Computed values

When BaSrS₂ (P4/mmm) is calculated with HSE06, the Young's modulus in HSE06 is 72 GPa, the shear modulus is 29.1 GPa, the bulk modulus in HSE06 is 47 GPa and the polycrystalline Poisson's ratio is 0.243.